DFT results

Formula & Space group & Method & Mean distance from Ta to its 14 nearest neighbours [Å] \\
\hline
IrFeVTa$_5$ & Pmm2 & r2SCAN meta-GGA & 2.929 \\
RhTa$_3$Zr$_5$ & Imm2 & r2SCAN meta-GGA & 3.143 \\
RhTa$_6$Zr$_2$ & Immm & r2SCAN meta-GGA & 3.065 \\
Au$_8$NbTa$_3$ & Immm & r2SCAN meta-GGA & 2.977 \\